Q: What does optB88-vdW give for TiNbAlC (titanium niobium aluminum carbide) (space group P6̄m2) ((0001) plane strained biaxially by +0.5%)?
A: The density of states within about 0.2 eV of the Fermi level is 0.356 states/eV per atom, the energy relative to the unstrained cell is 0.721 meV/atom and the mean in-plane stress, positive in tension is 1.610 GPa.

Task: estimate the PBE+D3 result for CuMgPI (space group P4/mmm) (using the MgCuPBr cell parameters).
Answer: density of states within about 0.2 eV of the Fermi level 0.515 states/eV per atom and mean Fermi velocity 4.985 10⁵ m/s